Relaxed structures from a DFT study of one impact of a neutral 25 eV Ar atom on β-Si3N4(0001) with 6.0 NH2 and 6.0 NH per nm²; incident along the normal, aimed at a point 0.1 Å from the highest Si atom, on a line that passes 0.52 Å from H 0.9 Å above the top and 0.98 Å from N at the top

They can include metastable forms, forms that only their symmetry keeps from distorting, and reference structures, such as a clean host or a free molecule. Many lattices were held, and may come from another functional. Learned potentials proposed many of the starting structures, and made any amorphous part.

A slab after an impact (45 H, 69 N and 45 Si atoms), relaxed in r2SCAN with the first 60 atoms held:
159
Lattice="-6.5791 11.3953 0 -13.1581 0 0 0 0 23.3" pbc="T T F"
H -2.251 0.976 2
H -6.299 1.361 2
H -11.187 1.461 2
H -8.83 4.775 2
H -12.878 5.159 2
H -4.608 5.26 2
H -15.409 8.573 2
H -6.299 8.957 2
H -11.187 9.058 2
H -8.612 1.866 2.36
H -13.816 2.727 2.36
H -3.89 3.005 2.359
H -15.191 5.664 2.36
H -7.236 6.525 2.36
H -10.469 6.803 2.359
H -8.612 9.463 2.36
H -13.816 10.323 2.36
H -17.048 10.602 2.359
N -4.386 0 3.197
Si -2.672 0.212 3.197
Si -5.427 1.379 3.197
Si -11.638 2.207 3.197
N -13.362 2.392 3.197
N -8.549 2.426 3.197
N -4.406 2.779 3.197
N -10.965 3.798 3.197
Si -9.251 4.011 3.197
Si -12.006 5.177 3.197
Si -5.059 6.006 3.197
N -15.128 6.225 3.197
N -6.782 6.191 3.197
N -10.985 6.577 3.197
N -4.386 7.597 3.197
Si -15.83 7.809 3.197
Si -5.427 8.975 3.197
Si -11.638 9.804 3.197
N -13.362 9.989 3.197
N -8.549 10.023 3.197
N -17.564 10.375 3.197
N -8.772 0 4.649
N -2.173 1.02 4.649
N -11.188 1.372 4.649
N -6.376 1.406 4.649
Si -8.099 1.591 4.649
Si -14.31 2.42 4.649
Si -3.908 3.586 4.649
N -2.193 3.799 4.649
N -8.752 4.818 4.649
N -12.955 5.205 4.649
N -4.609 5.171 4.649
Si -14.678 5.389 4.649
Si -7.731 6.218 4.649
Si -10.487 7.384 4.649
N -8.772 7.597 4.649
N -15.331 8.617 4.649
N -11.188 8.969 4.649
N -6.376 9.003 4.649
Si -8.099 9.188 4.649
Si -14.31 10.017 4.649
Si -17.066 11.183 4.649
N -4.378 0.001 6.116
Si -2.654 0.201 6.104
Si -5.405 1.387 6.096
Si -11.657 2.205 6.109
N -13.383 2.392 6.096
N -8.55 2.415 6.095
N -4.402 2.795 6.099
N -10.976 3.798 6.122
Si -9.265 4.018 6.102
Si -12.009 5.189 6.108
Si -5.077 6.002 6.105
N -15.12 6.209 6.1
N -6.801 6.178 6.095
N -10.986 6.59 6.091
N -4.387 7.59 6.115
Si -15.832 7.788 6.097
Si -5.423 8.979 6.108
Si -11.625 9.806 6.1
N -13.367 10.004 6.094
N -8.541 10.01 6.093
N -17.546 10.384 6.09
Si -8.036 1.667 7.548
N -8.78 4.822 7.547
N -15.331 8.596 7.548
N -11.174 8.981 7.545
N -6.366 8.992 7.548
N -2.175 1.012 7.554
N -11.198 1.382 7.557
N -6.347 1.388 7.553
Si -14.322 2.417 7.564
Si -3.921 3.604 7.569
N -12.95 5.22 7.563
N -4.638 5.171 7.561
Si -14.668 5.4 7.58
Si -7.749 6.207 7.558
Si -10.489 7.395 7.554
N -8.776 7.595 7.645
Si -8.071 9.176 7.554
Si -14.269 9.93 7.55
Si -17.202 11.152 7.612
N -2.203 3.808 7.674
N -8.767 0.004 7.759
H -15.385 11.383 8.796
N -13.309 2.407 8.929
N -8.536 2.496 8.929
N -6.759 6.191 8.949
N -11.006 6.534 8.938
N -13.307 9.987 8.944
N -8.578 10.055 8.927
Si -2.667 0.222 9.018
Si -5.419 1.338 9.028
N -4.433 2.73 8.957
Si -9.262 4.037 9.026
Si -12.014 5.152 9.026
Si -5.062 6.017 9.018
N -15.165 6.284 8.969
Si -15.887 7.841 9.021
Si -5.405 9.027 9.031
Si -11.611 9.791 9.019
N -17.519 10.314 8.989
Si -11.615 2.198 9.052
N -4.416 7.597 9.137
N -10.956 11.376 9.147
N -10.958 3.795 9.168
H -3.666 2.683 9.638
H -15.615 5.643 9.634
H -10.259 6.514 9.638
H -7.069 6.92 9.604
H -8.928 9.421 9.649
H -13.668 3.036 9.652
H -13.859 9.612 9.74
H -8.096 2.107 9.77
H -11.113 0.346 10.344
N -2.254 1.116 10.436
N -8.829 4.895 10.45
N -12.989 5.061 10.441
N -4.474 5.216 10.436
N -15.313 8.689 10.435
N -6.436 8.865 10.43
N -11.092 8.981 10.445
N -11.219 1.359 10.491
N -6.415 1.395 10.457
H -1.267 1.28 10.618
H -4.765 4.26 10.608
H -7.868 5.173 10.605
H -13.678 5.778 10.625
H -11.417 8.037 10.623
H -7.02 9.672 10.633
H -15.996 9.353 10.795
H -6.395 0.567 11.043
H -10.442 1.733 11.025
H -6.305 2.227 11.029
H -14.962 8.098 11.184
H -2.73 0.8 11.277
H -9.321 4.65 11.301
H -12.536 4.718 11.281
H -4.52 5.779 11.28
H -5.891 8.635 11.259
H -11.071 9.544 11.289
